Simulation summary

r2SCAN+D3(BJ)-ATM run on C6F4Cl2 (space group P2_1/c) finished: formation enthalpy = -0.71 eV per atom
optB88-vdW run on Hg2Zn5Se2Te5 (space group R3m) finished: formation enthalpy = -0.35 eV per atom
r2SCAN+rVV10 run on BaSrCaRuO6 (space group F-43m) (remark: not the ground state) finished: formation enthalpy = -2.46 eV per atom
GGA-PBEsol run on Ga2Al3BN6 (space group R3) finished: formation enthalpy = -1.06 eV per atom
MACE-MPA-0 (machine-learned potential) run on ordered Cs0.5Rb1.5PbSb2 (space group Amm2) finished: formation enthalpy = -0.26 eV per atom
SevenNet-l3i5 (machine-learned potential) run on Cr2HfVN4 (space group R3m) finished: formation enthalpy = -0.93 eV per atom
r2SCAN-L run on Cr2NiB2 (space group Immm) (remark: doubtful: it includes the strain energy of another functional's geometry) finished: formation enthalpy = -0.31 eV per atom
GGA-PBEsol run on CaCu6As2 (space group P4/mmm) finished: formation enthalpy = -0.25 eV per atom
PET-OMat-S (machine-learned potential) run on Fe3Co2Pt4Ni3 (space group P2/m) finished: formation enthalpy = -0.17 eV per atom
BEEF-vdW run on Pt5Ru2Al7 (space group Cmmm) finished: formation enthalpy = -0.90 eV per atom
GGA-PBEsol run on AuTaCl6 (space group R-3) finished: formation enthalpy = -0.99 eV per atom
HSE run on Y4BSeS2 (space group Imma), Imma order with 46% unlike pairs (remark: doubtful: it includes the strain energy of another functional's geometry) finished: formation enthalpy = -1.76 eV per atom